InGaZnO4 quenched into the amorphous state at 3 K ps⁻¹, Zn atom (bonded to 4 O at 1.87 to 2.10 Å), quenched structure 1, no defects by HSE06 on r²SCAN geometries (remark: such values missed their lab check; a learned potential made the glass) => ⁶⁷Zn quadrupole coupling C_Q (eQV_zz/h) 24.6 MHz
α-quartz SiO2 in P3221, As on Si's site next to F on O's site, charge +1, spin 1/2, about C1 symmetry, nucleus: Si with 4 O at 1.59 to 1.67 Å, 3.02 Å from the atom with the most spin by r²SCAN on HSE06 geometries (remark: this charge is never the stable one) => spin density integrated over the atom's Voronoi cell 0.000 electrons
dissociation of an isolated SiH2(CO) molecule into SiH(CO) and H⁻ upon capture of a free electron by ωB97M-V//ωB97X-D3(BJ) (remark: not checked against measurements) => thermodynamic energy threshold E_thr at 0 K 2.20 eV
organosilicate glass (SiCOH) with CH2 as a quarter of its bridges (modelled as Si32C16O48H32), reaction Si-C + H2O → Si-OH + H-C of one molecule with one Si-C bond, at one 1.86 Å bond picked as typical, with the attacked Si bonded to 3 O and 1 C, and the leaving C to 2 H and 2 Si at angles of 106°, 109° and 117° to the bond, with the molecule beside it, before it reacts by r²SCAN+rVV10 (remark: the glass is a bond-switching model) => Bader effective charge of the Si being attacked 3.14 e, QTAIM charge of the leaving C atom -1.53 e, AIM charge on the oxygen atom from the reactant molecule -1.26 e, QTAIM charge of the transferred H atom 0.62 e